Task: estimate the r²SCAN result for Hf5Fe4Ru [P4/mmm].
Answer: mean Bader charge (Hf) 1.33 e, mean Bader charge (Fe) -1.27 e and mean Bader charge (Ru) -1.60 e